crystal  symmetry  theory  result
C14H16O2  P21  r2SCAN+rVV10 shifted to the HSE06 gap  refractive index at 589 nm (along a) 1.67; refractive index at 589 nm (along b) 1.74; refractive index at 589 nm (along c) 1.81
Sr2InSbO6  P21/c  r2SCAN  electrons per atom (filled shells, In 5s) 0.5; band centre from the valence band top (filled shells, In 5s) -5.27 eV; electrons per atom (filled shells, In 5p) 0.7; band centre from the valence band top (filled shells, In 5p) -3.16 eV; electrons per atom (filled shells, Sb 5s) 0.7; band centre from the valence band top (filled shells, Sb 5s) -7.49 eV
Au<sub>4</sub>Ga<sub>2</sub>ScY  R-3m, #166  r2SCAN  electrons per atom (filled shells, Ga 4s) 1.4; band centre from the Fermi level (filled shells, Ga 4s) -6.54 eV; electrons per atom (filled shells, Ga 4p) 2.6; band centre from the Fermi level (filled shells, Ga 4p) -3.39 eV
CaYZn<sub>10</sub>  Pmmm, #47  r2SCAN  interband ε2 (3 eV) 19; interband ε2 (5 eV) 6.1
AgCuGeTe<sub>4</sub>Zn  I-4, #82  r2SCAN+rVV10  quadrupole coupling size (Ge) 3.66 MHz; highest NQR line (Ge) 0.610 MHz; field gradient Vzz (Te) 45.3 ×10²¹ V/m²; field gradient's asymmetry (Te) 0.45
Y3SbP2  P-3m1  r2SCAN  interband ε2 (3 eV) 9.2; interband ε2 (5 eV) 9.4
ditantalum silicide  Pnma, #62  r2SCAN  reflectance (450 nm) 50 %; reflectance (550 nm) 53 %; reflectance (633 nm) 54 %; reflectance (650 nm) 54 %
ScIn3S6  P21/m  r2SCAN + spin-orbit coupling  valence spin splitting 0.00 meV; valence spin splitting coefficient α 0.00 eV Å; conduction spin splitting 0.00 meV; conduction spin splitting coefficient α 0.00 eV Å
AgFeO<sub>7</sub>P<sub>2</sub>  P2<sub>1</sub>/c, #14  r2SCAN+U  hole mass (at 12° from a) 15 m_e; hole mass (along b) 17 m_e; hole mass (at 12° from the normal to the ab plane) 36 m_e
AuH<sub>2</sub>Na  R-3m, #166  r2SCAN shifted to the HSE06 gap  refractive index at 589 nm (across c) 2.82; refractive index at 589 nm (along c) 2.12
HfNa<sub>4</sub>Te<sub>4</sub>  I-42m, #121  r2SCAN + spin-orbit coupling  valence spin splitting 15 meV; valence spin splitting coefficient α 0.29 eV Å; conduction spin splitting 7 meV; conduction spin splitting coefficient α 0.20 eV Å
Mg<sub>4</sub>Pd<sub>15</sub>Sb  P4/mmm, #123  r2SCAN  formation energy -0.45 eV per atom
K<sub>2</sub>NaNpO<sub>4</sub>  P2/m, #10  r2SCAN+U  magnetisation 0.18 T
AlInS<sub>3</sub>  Cmc2<sub>1</sub>, #36  r2SCAN + spin-orbit coupling  valence spin splitting 11 meV; conduction spin splitting 0.00 meV
KNaV2O6  C2/c  r2SCAN  formation energy -2.54 eV per atom
Fr2SrTa2O7  I4/mmm  r2SCAN  nearest neighbours (Ta–O) 1.85 Å; nearest neighbours (Sr–O) 2.76 Å; nearest neighbours (Fr–O) 2.96 Å
GeRu<sub>2</sub>Y<sub>3</sub>  P4/mmm, #123  r2SCAN  mean Bader charge (Y) 1.54 e; mean Bader charge (Ru) -1.62 e; mean Bader charge (Ge) -1.38 e
SbH  C2/m  r2SCAN shifted to the HSE06 gap + spin-orbit coupling  refractive index at long wavelengths 2.80; electronic permittivity 7.84; refractive index at 589 nm 3.58; birefringence at long wavelengths 0.805; birefringence at 589 nm 1.623; onset of direct absorption at 1 per μm 2.02 eV
BiO<sub>4</sub>Y  P2/c, #13  GW (G₀W₀@r2SCAN)  calculated band gap 2.27 eV
Tl4HgPu3O12  Im-3m  r2SCAN  site moments (Hg) -0.04 μB; site moments (Pu) 1.99 μB
Al<sub>2</sub>GeO<sub>4</sub>  Ama2, #40  r2SCAN  shear modulus 36.2 GPa; Young's modulus 90.7 GPa; Poisson ratio 0.25; density 3.29 g/cm³; hydrostatic bulk modulus 58.6 GPa; universal anisotropy index 1.2
Na2CaI2Br2  C2/m  r2SCAN+rVV10  electron effective mass 0.68 electron masses
LaNi4Zn2  I4/mmm  r2SCAN  permittivity at 633 nm (ε1) -7.4; permittivity at 633 nm (ε2) 21
ZrW14Mo  Cmmm  r2SCAN  field gradient Vzz (Zr) -1.46 ×10²¹ V/m²; field gradient's asymmetry (Zr) 0.83; quadrupole coupling size (Zr) 6.22 MHz; highest NQR line (Zr) 1.69 MHz; field gradient Vzz (Mo) -3.27 ×10²¹ V/m²; field gradient's asymmetry (Mo) 0.45
K2Tl4O7  P-31m  r2SCAN  mean Bader charge (K) 0.87 e; mean Bader charge (Tl) 1.52 e; mean Bader charge (O) -1.11 e
strontium zirconium trioxide  Cmcm, #63  r2SCAN  electron mass (along b) 0.45 m_e; electron mass (along c) 0.46 m_e; electron mass (along a) 3.3 m_e
Pt<sub>5</sub>Sc<sub>4</sub>Zn  P4/mmm, #123  r2SCAN  interband ε2 (0.5 eV) 44; interband ε2 (0.75 eV) 34; interband ε2 (1 eV) 21; interband ε2 (1.25 eV) 13; interband ε2 (1.5 eV) 11; interband ε2 (2 eV) 8.3
Ba3Ag2P4  C2/m  HSE06  calculated band gap 0.00 eV
Al<sub>2</sub>Au<sub>2</sub>Ce  P4/nmm, #129  r2SCAN  magnetic moment 0.00 μB per atom
Rb3Dy3TeS8  R-3m  r2SCAN+rVV10  formation energy -1.74 eV per atom
SrCo4As12  Im-3  r2SCAN  mean Bader basin volume (Sr) 16.6 Å³; mean Bader basin volume (Co) 11.6 Å³; mean Bader basin volume (As) 18.9 Å³
Br<sub>5</sub>GaGe  Cc, #9  HSE06  calculated band gap 3.19 eV